Calculations on randomly placed Sb atoms on Al sites in RuAl [Pm-3m] (25.0 per 100 lattice sites, or 50% of the Al sites) with DFT-PBEsol yield a ρ_calc of 9.79 g/cm3 and a volumetric strain with respect to the ideal crystal with an equal number of sites (error bar of at least 0.5 percentage points) of 12.8 %.